Q: What does LAK on r2SCAN geometries give for SiGe:Sb (F-43m, [Sb] = 1.5×10²¹ cm⁻³, 6.25% of the Si sublattice) (ordered alloy, periodic array of neutral dopants, at the undoped r2SCAN lattice, no spin-orbit coupling) (remark: the same calculation in HSE06 missed its lab check; the sampled k-points may miss some valleys)?
A: The ε_F − ε_v is 1.418 eV, the electron optical effective mass is 0.407 mₑ and the Drude plasma frequency is 2.23 eV.

Task: estimate the r2SCAN result for ZnO (space group P63mc) doped with 2.6×10²¹ cm⁻³ Al (6.25% of the Zn sublattice) (periodic array of neutral dopants, at the undoped r2SCAN lattice, no spin-orbit coupling) (remark: the same calculation in HSE06 missed its lab check).
Answer: ε_F − ε_v 2.888 eV, blue shift of the absorption edge 1.886 eV, electron optical effective mass 0.592 mₑ and Drude plasma frequency 2.48 eV

Task: estimate the LAK on r2SCAN geometries result for zirconium-doped β-Ga2O3 (C2/m) at a doping level of 9.5×10²⁰ cm⁻³ (2.5% of the gallium sites) (periodic array of neutral dopants, site beside 6 O, at the undoped r2SCAN lattice, no spin-orbit coupling) (remark: the same calculation in HSE06 missed its lab check).
Answer: ε_F − ε_v 4.323 eV, blue shift of the absorption edge 1.081 eV, electron optical effective mass 0.441 mₑ and Drude plasma frequency 1.73 eV

Task: estimate the TASK on r2SCAN geometries result for 3C-SiC (F-43m) with N on 6.25% of the C sites (3.0×10²¹ cm⁻³) (periodic array of neutral dopants, at the undoped r2SCAN lattice, no spin-orbit coupling) (remark: the same calculation in HSE06 missed its lab check; the Fermi level is uncertain).
Answer: ε_F − ε_v 3.001 eV

Task: estimate the TASK on r2SCAN geometries result for 3C-SiC:Bi (F-43m, [Bi] = 1.5×10²¹ cm⁻³, 3.12% of Si sites) (periodic array of neutral dopants, at the undoped r2SCAN lattice, no spin-orbit coupling) (remark: the same calculation in HSE06 missed its lab check).
Answer: ε_F − ε_v 2.649 eV, electron optical effective mass 0.354 mₑ and Drude plasma frequency 2.43 eV

Task: estimate the HSE06 on r2SCAN geometries result for P-doped Ge (Fd-3m, 6.8×10²⁰ cm⁻³, 1.56 at.% substitutional P) (periodic array of neutral dopants, at the undoped r2SCAN lattice, no spin-orbit coupling, conduction band edge taken at L) (remark: this method missed its lab check; the sampled k-points may miss some valleys).
Answer: ε_F − ε_v 1.063 eV, blue shift of the absorption edge 0.389 eV, electron optical effective mass 0.172 mₑ and Drude plasma frequency 2.34 eV

Q: What does r2SCAN give for 3C-SiC:Sb (F-43m, [Sb] = 3.0×10²¹ cm⁻³, 6.25% of C sites) (periodic array of neutral dopants, at the undoped r2SCAN lattice, no spin-orbit coupling) (remark: the same calculation in HSE06 missed its lab check; the Fermi level is uncertain)?
A: The ε_F − ε_v is 1.549 eV.

Task: estimate the r2SCAN result for antimony-doped 4H-SiC (P6_3mc) containing 3.0×10²¹ cm⁻³ of substitutional Sb_Si (6.25% of that sublattice) (periodic array of neutral dopants, site beside 4 C (quasi-cubic), at the undoped r2SCAN lattice, site symmetry 3m, no spin-orbit coupling) (remark: the same calculation in HSE06 missed its lab check; another form is close in energy, and other methods may prefer it; the Fermi level is uncertain).
Answer: ε_F − ε_v 3.020 eV

Task: estimate the TASK on r2SCAN geometries result for heavily tantalum-doped SnO2 (P42/mnm) with 2.08% tin-site substitution (5.7×10²⁰ cm⁻³) (periodic array of neutral dopants, at the undoped r2SCAN lattice, no spin-orbit coupling) (remark: the same calculation in HSE06 missed its lab check).
Answer: ε_F − ε_v 3.509 eV, blue shift of the absorption edge 0.985 eV, electron optical effective mass 0.365 mₑ and Drude plasma frequency 1.47 eV

Q: What does r2SCAN give for 3C-SiC (space group F-43m) with 1.56% of the C atoms replaced by As (7.6×10²⁰ cm⁻³) (periodic array of neutral dopants, at the undoped r2SCAN lattice, no spin-orbit coupling) (remark: the same calculation in HSE06 missed its lab check; the Fermi level is uncertain)?
A: The ε_F − ε_v is 2.028 eV.

Q: What does TASK on r2SCAN geometries give for Bi-doped Si (Fd-3m, 7.7×10²⁰ cm⁻³, 1.56 at.% substitutional Bi) (periodic array of neutral dopants, at the undoped r2SCAN lattice, no spin-orbit coupling) (remark: the same calculation in HSE06 missed its lab check)?
A: The ε_F − ε_v is 1.161 eV.

Task: estimate the HSE06 on r2SCAN geometries result for ZnO (P63mc) with La on 6.25% of the Zn sites (2.6×10²¹ cm⁻³) (periodic array of neutral dopants, at the undoped r2SCAN lattice, no spin-orbit coupling) (remark: this method missed its lab check; the Fermi level is uncertain).
Answer: ε_F − ε_v 4.078 eV and blue shift of the absorption edge 1.803 eV

Q: What does r2SCAN give for 3C-SiC (F-43m) with P on 3.12% of the C sites (1.5×10²¹ cm⁻³) (periodic array of neutral dopants, at the undoped r2SCAN lattice, no spin-orbit coupling) (remark: the same calculation in HSE06 missed its lab check)?
A: The ε_F − ε_v is 2.231 eV, the electron optical effective mass is 0.372 mₑ and the Drude plasma frequency is 2.37 eV.

Q: What does TASK on r2SCAN geometries give for ZnO:F (P6₃mc) with [F] = 8.8×10²⁰ cm⁻³ (2.08% of O sites) (periodic array of neutral dopants, at the undoped r2SCAN lattice, no spin-orbit coupling) (remark: the same calculation in HSE06 missed its lab check)?
A: The ε_F − ε_v is 2.975 eV, the blue shift of the absorption edge is 1.026 eV, the electron optical effective mass is 0.435 mₑ and the Drude plasma frequency is 1.67 eV.

Task: estimate the r2SCAN result for the P-4m2 phase of Si3Ge with antimony substituted for 3.12% of its germanium atoms (3.8×10²⁰ dopants per cm³) (ordered alloy, periodic array of neutral dopants, at the undoped r2SCAN lattice, no spin-orbit coupling) (remark: the same calculation in HSE06 missed its lab check; the sampled k-points may miss some valleys).
Answer: ε_F − ε_v 0.814 eV, electron optical effective mass 0.429 mₑ and Drude plasma frequency 1.10 eV

Task: estimate the HSE06 on r2SCAN geometries result for 3C-SiC:As (F-43m, [As] = 1.5×10²¹ cm⁻³, 3.12% of C sites) (periodic array of neutral dopants, at the undoped r2SCAN lattice, no spin-orbit coupling) (remark: this method missed its lab check; the Fermi level is uncertain).
Answer: ε_F − ε_v 2.605 eV